Calculations on the CaRhGe3 (211) surface [Pm-3n, cubic] with GGA-PBEsol yield a surface energy per unit area of 1.12 J/m^2. Calculations on the ZnSc11N12 (203) surface [Cmmm, orthorhombic] with GGA-PBEsol yield a surface energy per unit area of 1.26 J/m^2. With r²SCAN, we obtain for the Pr3Sm2Ge3 (11-22) surface [P63/mcm, hexagonal] a surface energy per unit area of 0.99 J/m^2. Calculations on the rhombohedral perovskite mercury titanate (01-15) surface [R-3c, rhombohedral] with r²SCAN yield a surface energy per unit area of 0.67 J/m^2. Calculations on the Cr2GeSb4O13 (100) surface [Cc, monoclinic] with r²SCAN+U yield a surface energy per unit area of 0.67 J/m^2. With r²SCAN, we obtain for the BaSrScWO5N (110) surface [Imm2, orthorhombic] a surface energy per unit area of 1.26 J/m^2. With r²SCAN, we obtain for the LaNb3O9 (010) surface [P212121, orthorhombic] a surface energy per unit area of 1.02 J/m^2. With r²SCAN, we obtain for the TiMoTe (001) surface [I4/mmm, tetragonal] a surface energy per unit area of 0.47 J/m^2. With r²SCAN, we obtain for the (001) surface of BaCaSn2 [Pmmn] a surface energy per unit area of 0.28 J/m^2. With r²SCAN, we obtain for the AgGaGe2O6 (100) surface [C2/c, monoclinic] a surface energy per unit area of 0.91 J/m^2. Calculations on the Ni4As3P2 (11-23) surface [P-6m2, hexagonal] (without spin polarization) with r²SCAN yield a surface energy per unit area of 0.98 J/m^2. Calculations on the Ti4O (103) surface [Pmmm, orthorhombic] with r²SCAN yield a surface energy per unit area of 2.34 J/m^2. With r²SCAN, we obtain for the Ga20Sn5O39Te (110) surface [Cm, monoclinic] (remark: may be polar) a surface energy per unit area of 1.20 J/m^2. With r²SCAN, we obtain for the calcium dioxide (511) surface [Pa-3, cubic] (remark: may be polar) a surface energy per unit area of 0.94 J/m^2. With r²SCAN, we obtain for the (11-1) surface of Y5TaWO12 [C2] (remark: may be polar) a surface energy per unit area of 1.33 J/m^2. Calculations on the Ba9Sn4O17 (100) surface [I-4, tetragonal] with r²SCAN yield a surface energy per unit area of 0.92 J/m^2.